{"formula": "BaSr₂Ti₃O₉", "sg": "P3̄m1", "xc": "SevenNet-l3i5 (machine-learned potential)", "volume per atom [A^3/atom]": 12.6}
{"formula": "PbCrF₅", "sg": "P2₁/c", "xc": "PBE+U", "volume per atom [A^3/atom]": 16.7}
{"formula": "ordered Zr₀.₅Hf₀.₅N", "sg": "P4/mmm", "case": "with the lattice vectors of ZrTiN₂", "xc": "PET-OMat-S (machine-learned potential)", "incompressibility [GPa]": 353}
{"formula": "rock salt zirconium(II) oxide", "xc": "PBE", "D(E) averaged from about 0.2 eV below to about 0.2 eV above E_F [states/eV per atom]": 0.489}
{"formula": "orthorhombic lanthanum titanium trioxide", "case": "(001) plane strained biaxially by +1.5%", "xc": "PBEsol", "remark": "doubtful: the average over energy may be far from the value at the Fermi level itself, and can even change the other way", "D(E) averaged from about 0.4 eV below to about 0.4 eV above E_F [states/eV per atom]": 0.435}
{"formula": "ordered Ta₀.₅Nb₀.₅W", "sg": "P2/m", "case": "-3% axial strain along [100] at fixed cross-section", "xc": "PET-MAD-S 1.6 (machine-learned potential)", "E_strained − E_unstrained [meV atom⁻¹]": 14.68, "σ_uniaxial (tensile > 0) [GPa]": -9.682}
{"formula": "B27 titanium monosilicide", "case": "+2% strain applied along the [010] axis", "xc": "LDA", "d_max from Si to its first coordination shell [Å]": 2.706, "mean transverse strain ε_trans [%]": -0.564}
{"formula": "Fe7CoNi6", "sg": "P4/mmm", "case": "-1.2% uniaxial strain along [001]", "xc": "PBEsol", "volume per atom [A^3/atom]": 10.7}
{"formula": "PSN", "sg": "P4/mmm", "xc": "PBE", "remark": "doubtful", "hole effective mass m_h* harmonically averaged over directions [m₀]": 0.493}
{"formula": "Mg₄FeGaO₇", "sg": "P6₃/mmc", "xc": "r2SCAN", "maximum spin magnetic moment on a single atom [μ_B]": 4.180}
{"formula": "Cs₃ScCl₆", "sg": "Fm3̄m", "xc": "BLYP", "calculated minimum direct energy gap [eV]": 3.971}
{"formula": "ordered CsGeBr₁.₅I₁.₅", "sg": "Cm", "xc": "GLLB-SC", "calculated E_gap [eV]": 0.92}
{"formula": "barium aluminum tantalate", "sg": "P4/mmm", "xc": "MACE-MPA-0 (machine-learned potential)", "volume per atom [A^3/atom]": 13.4}
{"formula": "CdTiH₃F₃", "sg": "Pmmm", "xc": "PBEsol", "volume per atom [A^3/atom]": 15.0}
{"formula": "HfTi5C3N3", "sg": "Pm", "xc": "WC", "volume per atom [A^3/atom]": 10.1}
{"formula": "Bi₃Sb", "sg": "Pm", "case": "+1.5% strain applied along the [001] axis", "xc": "PBEsol", "E_strained − E_unstrained [meV atom⁻¹]": 1.178, "σ_uniaxial (tensile > 0) [GPa]": 0.815}
{"formula": "B2 CoFe", "xc": "PBEsol", "mass per unit volume [g cm⁻³]": 8.701, "average nearest-neighbor distance [Å]": 2.423, "unit cell dimension a [Å]": 2.798, "Fe-site bond length averaged over the 8 nearest neighbours [Å]": 2.423, "observed": "density 8.23 g/cm³ (wairauite, calculated from X-ray cell), a = 2.855 Å (CsCl type (B2))"}
{"formula": "Sr₃NCl₃", "sg": "Pm3̄m", "xc": "PBE+D3", "remark": "doubtful: it includes the strain energy of another functional's geometry", "heat of formation [eV per atom]": -1.85}
{"formula": "copper(I) gallium oxide", "sg": "R3m", "xc": "LDA", "heat of formation [eV per atom]": -1.25}
{"formula": "Ag₃In₃SnSb", "sg": "Pm", "xc": "PBE", "volume per atom [A^3/atom]": 24.8}
{"formula": "hcp Ni", "sg": "P63/mmc", "case": "spins alternating (11-20) planes", "xc": "PBE", "net magnetization [μ_B/atom]": 0.00, "observed": "Ni (Fm-3m): saturation moment per atom 0.6 μB (bulk value)"}
{"formula": "ordered Si₀.₅Sn₀.₅", "sg": "Fm3̄m", "xc": "SevenNet-0 (machine-learned potential)", "volume per atom [A^3/atom]": 22.6}
{"formula": "Sr₂ZrSnO₆", "sg": "Amm2", "xc": "PBEsol", "remark": "doubtful: it includes the strain energy of another functional's geometry", "heat of formation [eV per atom]": -2.82}
{"formula": "wurtzite Si₀.₅Ge₀.₅", "sg": "P6₃mc", "case": "(0001) plane strained biaxially by +1.2%", "xc": "GFN1-xTB (tight binding)", "min. optical phonon freq. at Γ (imag. as negative) [cm⁻¹]": 63.64}